Measurements on CePO4 (P21/c) find a formation enthalpy of -464.6 kcal/mol (monazite). DFT-LDA gives CePO4 (space group P2_1/c) a formation energy of -3.2 eV/atom.
As measured, SrO2 (I4/mmm) has a formation enthalpy of -630.9 kJ/mol (298 K). LAK predicts that SrO2 (space group I4/mmm) has a formation energy of -2.1 eV/atom.